crystal & case & functional & remark & Bader charge of the reacting Y atom at the transition state [e] & Bader charge of the reacting O atom at the transition state [e] & Bader charge of the reacting C atom at the transition state [e] & Bader charge of the reacting F atom at the transition state [e] \\
\hline
bixbyite-structured Y$_2$O$_3$ (111) surface without adsorbates & etch step CH2F2(g) → CH2F (on 1 O and 1 Y) + F (on 3 Y) (CH2F2 breaking its C-F bond), 1.94 nm² cell & r²SCAN+rVV10 & charges from the smooth valence density & 2.22 & -1.34 & 0.69 & -0.78 \\